## NbW2MoSi8 [P2/m]
PET-MAD-S 1.6 (machine-learned potential) results
formation energy: -0.39 eV/atom

## ordered SnReS3.5Se0.5 [P3m1]
PBE results
remark: doubtful: it includes the strain energy of another functional's geometry
formation energy: -0.05 eV/atom